compound, symmetry, case, functional, calculated minimum direct energy gap [eV]
PbAs2Te4, R-3m, on the lattice of GeAs2Te4, hybrid DFT (HSE06), 0.795
SnSi3, Pmmn, -1.5% axial strain in the [010] direction, hybrid DFT (HSE06), 0.970